a-InGaZnO4 obtained at a quenching rate of 3 K ps⁻¹, O atom (bonded to 2 Ga and 1 Zn at 1.84 to 2.04 Å), pristine structure from quench run 4 | HSE06 on r²SCAN geometries (remark: such values missed their lab check; a learned potential made the glass) | quadrupole coupling C_Q of ¹⁷O 5.35 MHz
amorphous form of Ga2O3, O atom (bonded to 3 Ga; 2.69 Å from the defect) at interstitial H (charge -1; as a hydroxyl; nearest metals Ga at 2.3 Å, Ga at 2.5 Å, Ga at 2.6 Å, Ga at 2.9 Å and Ga at 3.2 Å) | LAK on r²SCAN geometries (remark: such values missed their lab check; a learned potential made the glass; metals trap two of the electrons, and in HSE06 such forms are almost never as stable as charge +1; includes a lasting rearrangement of the glass) | quadrupole coupling C_Q of ¹⁷O 5.48 MHz
amorphous In-Ga-Zn-O (In:Ga:Zn = 4:2:3), O atom (bonded to 3 In and 1 Zn; 3.29 Å from the defect) at an O vacancy holding one H (charge -1; as H on metal; the missing O was bonded to 1 In, 1 Ga and 2 Zn; nearest metals Ga at 1.7 Å, Zn at 2.1 Å, In at 2.5 Å, Zn at 2.9 Å and Zn at 3.5 Å) | HSE06 on r²SCAN geometries (remark: such values missed their lab check; a learned potential made the glass; it may ionize in a larger cell; metals trap two of the electrons, and in HSE06 such forms are almost never as stable as charge +1) | quadrupole coupling C_Q of ¹⁷O -2.83 MHz
amorphous In-Zn oxide (In:Zn = 1:5), O atom (bonded to 2 In and 2 Zn; 3.42 Å from the defect) at an O vacancy (charge 0; the missing O was bonded to 3 In; nearest metals In at 1.8 Å, In at 1.9 Å, In at 2.3 Å, Zn at 3.1 Å and Zn at 3.2 Å) | r²SCAN (remark: such values missed their lab check; a learned potential made the glass) | quadrupole coupling C_Q of ¹⁷O 3.53 MHz | field-gradient asymmetry η 0.27